hydroxylated (-111) surface of monoclinic ZrO<sub>2</sub> with 4.5 bridging OH groups per nm², surface Zr atom (bonded to 6 O, and to I of the adsorbate; 1.6 Å below the adsorbate-free surface's top heavy atom) beside intact adsorbed EtI, surface coverage 0.75 nm⁻² by r²SCAN ΔSCF on r²SCAN+rVV10 geometries (remark: its lab check passed, but had no case like this; its calibration, in a metal, may not carry over; less sure for a transition metal in a compound) -> E<sub>B</sub>(Zr 3d5/2) (adsorbate-free surface E<sub>vac</sub> = 0, calibrated to one experimental line) 185.85 eV